Simulation summary

NaNbO2 in P6_3/mmc, No. 194 / optB88-vdW (remark: doubtful: it includes the strain energy of another functional's geometry) / ΔHf -2.54 eV/atom
Ru4GeSi3 in R3 / GGA-PBEsol / ΔHf -0.58 eV/atom
Li2TaNbO6 in R-3, No. 148 / GGA-PBE (remark: doubtful: it includes the strain energy of another functional's geometry) / ΔHf -2.75 eV/atom
Ni4TiPbO8 in F-43m, No. 216 / GGA-PBEsol (remark: not the ground state) / ΔHf -1.22 eV/atom
ordered CdS0.6Se0.4 in R3m, No. 160 / PET-MAD-S 1.6 (machine-learned potential) / ΔHf -0.80 eV/atom
ZrSSe in P3m1, No. 156 / PET-OMat-S+D3(BJ) (machine-learned potential) / ΔHf -1.51 eV/atom
ZnSO4 in F-43m / SevenNet-l3i5 (machine-learned potential) / ΔHf -1.35 eV/atom; vs lab value: ZnSO4 (phase not stated): formation enthalpy -982.8 kJ/mol (298 K, anhydrous)
Cs2SnGeBr6 in P4/m, No. 83 / GGA-PBEsol / ΔHf -1.30 eV/atom